Simulation summary

r2SCAN meta-GGA predicts that V3Zn2C in P4_132 has an avg. Bader vol. (V) of 10.4 Å³, an avg. Bader vol. (Zn) of 14.5 Å³ and an avg. Bader vol. (C) of 11.2 Å³.